crystal	space group	case	functional	result
tetragonal RbCrF3 perovskite	-	-	DFT-r2SCAN	density 4.23 g/cm³; cohesive energy 4.26 eV/atom
CuAlS2	P3m1	-	DFT-r2SCAN	energy of formation -0.8 eV/atom
NaPtSb	P4/nmm, #129	no spin	DFT-r2SCAN	volume 24 Å³/atom
magnesium hydride	Fd-3m, #227	-	DFT-HSE06	calculated least direct gap 5.88 eV
YCuMgS3	Cmcm, #63	-	DFT-HSE06	calculated band gap 2.1 eV
Ho4OsBr4	C2/c, #15	-	DFT-PBE	density 7.43 g/cm³; energy above competing phases -41 meV/atom
ScFe4As2	P4_2/mnm, #136	-	DFT-r2SCAN	net moment 1.5 μB/atom
Li2SrSiS4	I-42m, #121	-	r2SCANh	energy of formation -1.6 eV/atom
MoO(OH)	P21	-	DFT-HSE06	net moment 0.0 μB/atom
Sr2CaBr6	Pnnm	-	DD-r2SCANH with spin-orbit coupling	calculated band gap 7.3 eV
Sr2NbMoO6	C2, #5	-	DFT-r2SCAN	magnetisation 0.00 T; lead of parallel spins over the best other order -245 meV per magnetic atom
Sr7Co2O10	Immm, #71	-	DFT-r2SCAN	largest atomic moment 2.56 μB; magnetisation 0.00 T; lead of parallel spins over the best other order -136 meV per magnetic atom
KRuO4F	R3, #146	-	DFT-HSE06	calculated band gap 3.0 eV
SmZnGa	P6_3/mmc, #194	-	DFT-r2SCAN	density 7.48 g/cm³; energy above competing phases 23 meV/atom; states at Fermi level 0.38 per eV per atom
PtBrCl	Cm, #8	-	r2SCAN+rVV10	energy of formation -0.4 eV/atom
Li6YSb3	Immm	-	DFT-r2SCAN	density 3.90 g/cm³; energy above competing phases 51 meV/atom; cohesive energy 2.95 eV/atom